* Cu₂ZnSiTeSe₃ (space group Cm), at 600 K: r2SCAN meta-GGA third- to second-order force ratio F3/F2 in percent at classical thermal displacements 30, percent of heat-carrying phonon scattering due to four-phonon processes 21, coherence contribution to lattice thermal conductivity in percent 7
* Ba₃VO₆ (space group Cmc2₁): r2SCAN meta-GGA (remark: has imaginary modes) frequency of the most unstable phonon mode -15 cm-1, ω_max 847 cm-1
* Th3Ge2 (space group P4/mbm): r2SCAN meta-GGA (remark: without LO-TO splitting) highest Γ-point phonon frequency 172 cm-1
* Ba₅Bi₂OTe (space group P4/mmm), n-type conduction: r2SCAN+SOC (remark: The undoped crystal's own electrons and holes change the coefficient by 10 μV/K or more up to 10¹⁹ per cm³ at 600 K and up to 10¹⁹ at 900 K, and the second set's often at heavier doping and lower temperature too. Those values, of which some even have their sign reversed, hang on the gap, and on giving electrons and holes the same relaxation time. r2SCAN usually makes a gap too narrow. HSE06 gives these bands a gap of 0.39 eV) thermoelectric power at 600 K and a carrier density of 1e+18 cm⁻³ -64 uV/K, thermoelectric power at 600 K and a carrier density of 1e+19 cm⁻³ -236 uV/K, thermoelectric power at 600 K and a carrier density of 1e+20 cm⁻³ -125 uV/K, thermoelectric power at 600 K and a carrier density of 1e+21 cm⁻³ -74 uV/K